DFT results

Within DFT-HSE06, KY(TeO3)2 (Pnma) is found to have a formation enthalpy of -1.93 eV/atom.